Computed values

1. AuRb2Sn in I-42m: r2SCAN total magnetic moment per atom 0.00 μB/atom
2. Li2MgO4Ti in Pmn21: r2SCAN total magnetic moment per atom 0.00 μB/atom
3. ScNi2Si3 in I4/mmm: r2SCAN total magnetic moment per atom 0.06 μB/atom
4. HgF2 in Pnma: r2SCAN total magnetic moment per atom 0.00 μB/atom
5. manganese(III) fluoride in R3: r2SCAN+U total magnetic moment per atom 0.00 μB/atom
6. divanadium hydride in P4/nmm: PBE total magnetic moment per atom 0.00 μB/atom
7. LiNSe2Ta2 in R-3m: r2SCAN total magnetic moment per atom 0.00 μB/atom
8. Al3Co3FeTi in R3m: PBE total magnetic moment per atom 0.00 μB/atom
9. Gd3Al2 in P42/mnm: r2SCAN total magnetic moment per atom 4.95 μB/atom; vs measured: Gd3Al2 (phase not stated): saturation moment per atom = 4.29 μB (polycrystal)
10. Ra6Sb2Se3 in C2/m: r2SCAN total magnetic moment per atom 0.00 μB/atom
11. Cu2Se3Th in Cmcm: HSE06 total magnetic moment per atom 0.00 μB/atom
12. CdF9Ni2 in P1: r2SCAN+U total magnetic moment per atom 0.08 μB/atom
13. Ba2LaNbO6 in Fm-3m: r2SCAN total magnetic moment per atom 0.00 μB/atom
14. Cs2S6Sc2Sn in P-31m: PBE total magnetic moment per atom 0.00 μB/atom
15. Br2Cl4MoTi in C2: r2SCAN+U+rVV10 total magnetic moment per atom 0.00 μB/atom
16. BaO6Si2Sr in C2/c: r2SCAN total magnetic moment per atom 0.00 μB/atom
17. CaCl4Cr in P-1: r2SCAN+rVV10 total magnetic moment per atom 0.00 μB/atom
18. IrPt2Ti in P4/mmm: r2SCAN total magnetic moment per atom 0.00 μB/atom
19. cesium hexafluorotantalate in R-3: r2SCAN total magnetic moment per atom 0.00 μB/atom
20. F5IRu in P-1: r2SCAN+rVV10 total magnetic moment per atom 0.00 μB/atom
21. Li3Mn2O8Sc3 in P3m1: r2SCAN+U total magnetic moment per atom 0.00 μB/atom
22. BBe3C in R-3m: r2SCAN+rVV10 total magnetic moment per atom 0.00 μB/atom
23. Pb2VF6 in Fm-3m: r2SCAN (remark: the magnetic order is undecided) total magnetic moment per atom 0.00 μB/atom
24. AgCl6Cs2Na in I4/mmm: HSEsol total magnetic moment per atom 0.00 μB/atom